Simulation summary

Q: What does a collision-limit estimate on ωB97M(2)//PBE0-D3(BJ) give for the gas-phase reaction MoO2Cl2(NMe3) → MoO2Cl2 + NMe3 (remark: not checked against measurements)?
A: The log10 of an upper bound on the high-pressure rate constant in s⁻¹ (200 °C) is 8.9, the log10 of an upper bound on the high-pressure rate constant in s⁻¹ (300 °C) is 10.7 and the log10 of an upper bound on the high-pressure rate constant in s⁻¹ (400 °C) is 11.9.

Q: What does r²SCAN+rVV10 give for layered hexagonal phase of AlN with a scandium cation fraction of 29.2%, constrained to stay flat (relaxed lattice parameters and positions (zero stress), one Al34Sc14N48 SQS, no configurational averaging)?
A: The mean Bader charge of Al is 2.51 e, the mean Bader charge of Sc is 1.88 e and the mean Bader charge of N is -2.33 e.

Q: What does a mean-field microkinetic model on rev-vdW-DF2 (worse than guessing on published processes) give for thermal ALD of NiSi2 on Si-terminated NiSi2(111) from Ni(tmeda)Cl2, then SiH2Cl2 (doses: 10 Pa for 2 s then 100 Pa for 10 s, with 5 s purges, tmeda: tetramethylethylenediamine) (remark: this model missed its lab check; growth from the precursor alone may be false; the model has no sink for the precursor's carbon, so any that stays limits growth; some by-products' volatility is assumed; saturation is unsure, as dense layers rebuild the surface; rests on which adsorbates are assumed to crowd each other; a dose's limit may be the assumed depth at some temperatures)?
A: The lowest temperature of the ALD window (scanned from 50 to 400 °C) is 375 °C.

Task: estimate the ωB97M-V//ωB97X-D3(BJ) result for gaseous Hf(OMe)⁺ (singlet, cation of: methoxohafnium).
Answer: electronic energy of the triplet relative to the singlet 0.63 eV

Task: estimate the PBE0-D3(BJ)//ωB97X-D3(BJ) result for the gas-phase dissociation AlCl(NHMe) → AlCl + NHMe (remark: not checked against measurements).
Answer: bond dissociation energy at 0 K 2.19 eV

Q: What does r²SCAN-D4/SMD//B3LYP-D4 with 12 explicit outer waters give for the aqueous ligand exchange reaction [MoO3(O2)]²⁻ + H2O2 → [MoO2(O2)2]²⁻ + H2O (ligand, in any protonation state: peroxide) (remark: not checked against measurements, and ωB97M-V/SMD's mean absolute error on binding constants is 1.8 log units)?
A: The log10 of the equilibrium constant at 25 °C is 5.8.

Task: estimate the r²SCAN+rVV10//rev-vdW-DF2 result for the sublimation 1/3 Cu3(C5HF6N2)3(s) → CuC5F6HN2(g) (C5HF6N2 has SMILES FC(F)(F)c1cc(C(F)(F)F)[n-]n1) (molecular crystal in the P-1 structure, primitive cell of 2 formula units) (remark: the same calculation in rev-vdW-DF2 missed its lab check on differences between like compounds).
Answer: static sublimation energy (no vibrations) 337.3 kJ/mol and sublimation enthalpy at 298 K 328.9 kJ/mol

Q: What does HSE06-D3(BJ)//r²SCAN+rVV10 with a ωB97M-V cluster correction give for the etch step (*O)Si(OH)3 + H2O(g) + H2O(g) → *OH + H2O(g) + Si(OH)4(g) (H2O breaking the last Si-O back bond, with a second H2O as the proton's relay; once the site has reacted with 1 H2O) on α-quartz SiO2(0001) with 9.7 geminal silanols per nm² (1.44 nm² cell) (remark: not checked against measurements; a better way to the gas may need less)?
A: The desorption energy of both gaseous products is 2.17 eV.